crystal & space group & functional & theoretical energy gap [eV] \\
\hline
RbZnVF6 & Imma & r²SCAN+U & 1.88 \\
Ba$_{3}$SrBiO$_{6}$ & R$\bar{3}$ & r2SCAN & 0.77 \\
LiAg3Ir2O6 & C2/m & r2SCAN & 0.00 \\
RbNaMgP$_{2}$O$_{7}$ & Cmc2$_{1}$ & r2SCAN & 4.87 \\